Calculated properties

rev-vdW-DF2 run on monoclinic GaAlN2 (Cm), (010) slab, 7.9 Å thick film finished: electron affinity = 3.69 eV
BEEF-vdW run on MgY3Sc3Se8 (R-3m), neutral Sc-on-Se antisite (5-fold site), 30-atom cell finished: density of states within about 0.4 eV of the Fermi level = 0.505 states/eV per atom
HSE06 run on orthorhombic La5PdCu2 (Fmmm), Au substitutional on Pd (Au(Pd)), substituted fraction x = 1/4 finished: substitution energy = 0.11 eV
r2SCAN run on hexagonal Pt2B (P6_3/mmc), Cd substitutional on Pt (Cd(Pt)), substituted fraction x = 1/16 finished: density of states within about 0.4 eV of the Fermi level = 0.398 states/eV per atom
PBEsol+DMFT run on rhombohedral CoCu (R-3m), (0001) slab, 16.4 Å thick film finished: largest lasting moment of a d shell in the paramagnet = 0.859 μB, largest instantaneous moment of a d shell = 1.623 μB, mass enhancement of the quasiparticles = 2.228
r2SCAN run on Nb2MoVS8 (Pmm2), neutral Mo-on-Nb antisite (site 1 of 2), 24-atom cell finished: density of states within about 0.4 eV of the Fermi level = 0.269 states/eV per atom, spin polarisation near the Fermi level = -22.42 %, net spin moment of the cell = 3.86 μB, largest spin moment on one atom = 1.230 μB
LDA run on rhombohedral Rb2KAu3Bi2 (R-3m), Te substitutional on Bi (Te(Bi)), substituted fraction x = 1/8 (remark: doubtful) finished: net spin moment of the cell = 0.000 μB, largest spin moment on one atom = 0.000 μB
vdW-DF-cx run on rhombohedral Ba3Cu3Si2 (R-3m), neutral Si vacancy (V(Si)), relative to the pure elements, supercell of 32 atoms (remark: doubtful: it includes the strain energy of another functional's geometry) finished: formation energy = 2.58 eV
r2SCAN-L run on orthorhombic Pd6AgZn2 (Fmmm) finished: density of states within about 0.2 eV of the Fermi level = 0.493 states/eV per atom
r2SCAN run on hexagonal Ta4AuC2As (P-6m2), (11-20) slab, 4.8 Å thick film finished: surface energy = 2.40 J/m²
r2SCAN run on trigonal ZrTi2N3 (P-3m1) finished: density of states within about 0.4 eV of the Fermi level = 0.383 states/eV per atom
HSE06 run on orthorhombic La2AlGa (Cmcm) finished: formation energy = -0.60 eV per atom